Simulation summary

r2SCAN+rVV10 gives initially unpassivated InP(110) with iodine adsorbed to an areal density of 12.2 atoms/nm² (lateral cell area of 1.47 nm²) (remark: a lower structure may exist; a rebuilt layer, which a real surface needn't reach; from a provisional projection) a mean I-In ICOHP (added I bonded to 2 In, with at least one of those over 0.6 Å above it) of -3.11 eV and a mean I-In bond order ICOBI (added I bonded to 2 In, with at least one of those over 0.6 Å above it) of 0.56.